We ran GGA-PBEsol on BaCaPBr in R-3m and found that its cell volume per atom is 32 Å³ per atom.

We ran GGA-PBEsol on SrCu2O2 in I41/amd (on the lattice of BaCu2O2) and found that its average nearest-neighbor distance ⟨dNN⟩ is 1.992 angstrom and its avg. NN distance at the Sr site (6 neighbors) is 2.739 angstrom.

When TiRhPtZn in I-4m2 is calculated with HSE06 (remark: doubtful: it includes the strain energy of another functional's geometry), the heat of formation is -0.9 eV/atom.

We ran HSE06+BSE on Ni2In-type CaH2 in P63/mmc (started as Cmcm) and found that its median photon energy of the optical transitions is 4.607 eV.

When Cr4Mg in I4/m (on the lattice of Cr4Al) is calculated with HSEsol+SOC, the electronic density of states near the Fermi level (within about 0.2 eV) is 0.477 states/eV per atom.

We ran r²SCAN on PbCd5Se4Te2 in P3m1 and found that its cell volume per atom is 33 Å³ per atom.

We ran GGA-PBEsol on MgScAlTe4 in I-4 and found that its electron effective mass is 0.50 m0.

We ran PET-OMat-S+D3(BJ) (machine-learned potential) on CdGa2SnAs4 in I-42m and found that its bulk elastic modulus is 60 GPa.

We ran r²SCAN+rVV10 on TaW4Co4 in I4/mmm and found that its computed bandgap is 0.0 eV.

When C8H7BrO2 in P-1 (at 6 GPa) is calculated with rVV10, the hole effective mass mh* harmonically averaged over directions is 1.918 m0.

We ran LDA on Sc2Ru6C in Fm-3m and found that its cell volume per atom is 13 Å³ per atom.

We ran GGA-PBEsol on Ag2CdSnSTe3 in Cc and found that its heat of formation is -0.2 eV/atom.